Simulation summary

* defect chalcopyrite ZnIn₂Se₄, +2% isotropic strain within the (001) plane: DFT (PBE) (remark: without LO-TO splitting) ω_max(Γ) 196 1/cm
* Pb2GeSi5 in Cm, on the lattice of Sn2GeSi5: PET-MAD-S 1.6 (machine-learned potential) (remark: without LO-TO splitting) ω_max(Γ) 470 1/cm
* CdZnS2 in P3m1, on the lattice of CdZnSe2: CHGNet 0.3.0+D3(BJ) (machine-learned potential) (remark: without LO-TO splitting) ω_max(Γ) 229 1/cm
* orthorhombic ordered Zr₀.₂₅Hf₀.₇₅Si in Pmmm, No. 47: PET-MAD-S 1.6 (machine-learned potential) (remark: without LO-TO splitting) ω_max(Γ) 341 1/cm
* trigonal Sc₂GaAlN₄ in P3m1, No. 156: MACE-MPA-0 (machine-learned potential) (remark: without LO-TO splitting) ω_max(Γ) 701 1/cm
* tetragonal GeSi₅ in I4̄m2, No. 119, -2.25% isotropic strain within the (001) plane: Tersoff (force field) (remark: without LO-TO splitting) ω_max(Γ) 543 1/cm
* cubic ordered In₀.₇₅Ga₀.₂₅Sb in P4̄3m, No. 215: PET-OMat-S (machine-learned potential) (remark: without LO-TO splitting) ω_max(Γ) 179 1/cm
* tetragonal SrN₂ in I4/mmm, No. 139: PET-OMAD-S (machine-learned potential) (remark: without LO-TO splitting) ω_max(Γ) 1554 1/cm
* Heusler LuCu2In in Fm-3m: DFT (PBEsol) (remark: without LO-TO splitting) ω_max(Γ) 162 1/cm
* GeBi₂S₂Te₂, atomically thin sheet: PET-OMat-S (machine-learned potential) (remark: without LO-TO splitting) ω_max(Γ) 225 1/cm
* trigonal In₃GaSe₃S in P3m1, No. 156: PET-OMat-S+D3(BJ) (machine-learned potential) (remark: without LO-TO splitting) ω_max(Γ) 277 1/cm
* ReO3-type WO₃, under uniaxial strain of -3% in the [110] direction: PET-OMAD-S (machine-learned potential) (remark: without LO-TO splitting) ω_max(Γ) 634 1/cm
* rhombohedral PbSnSe₂ in R3̄m, No. 166: DFT (PBE) (remark: without LO-TO splitting) ω_max(Γ) 136 1/cm
* tetragonal TiTaRu₂ in P4/mmm, No. 123, under uniaxial strain of +2% in the [001] direction: DFT (PBE) (remark: without LO-TO splitting) ω_max(Γ) 269 1/cm
* tetragonal LaLuN₂ in P4/mmm, No. 123: MACE-MPA-0 (machine-learned potential) (remark: without LO-TO splitting) ω_max(Γ) 362 1/cm
* RuAl in P-6m2: DFT (PBEsol) (remark: without LO-TO splitting) ω_max(Γ) 393 1/cm
* hcp Rh: DFT (PBE) (remark: without LO-TO splitting) ω_max(Γ) 238 1/cm
* hexagonal LiRh in P6̄m2, No. 187: DFT (PBEsol) (remark: without LO-TO splitting) ω_max(Γ) 434 1/cm
* L12 La3In in Pm-3m: MACE-MPA-0 (machine-learned potential) (remark: without LO-TO splitting) ω_max(Γ) 87 1/cm
* tetragonal Nb₂ZrTiO₈ in P4̄2m, No. 111: DFT (PBE) (remark: without LO-TO splitting) ω_max(Γ) 693 1/cm
* B2 PdIn: MACE-MPA-0 (machine-learned potential) (remark: without LO-TO splitting) ω_max(Γ) 131 1/cm
* hexagonal NbRu in P6̄m2, No. 187: MACE-MPA-0 (machine-learned potential) (remark: without LO-TO splitting) ω_max(Γ) 95 1/cm
* TiHfSe4 in Imma: PET-MAD-S 1.6 (machine-learned potential) (remark: without LO-TO splitting) ω_max(Γ) 282 1/cm
* Hg₂Ta₂O₇ pyrochlore: MACE-MPA-0 (machine-learned potential) (remark: without LO-TO splitting) ω_max(Γ) 849 1/cm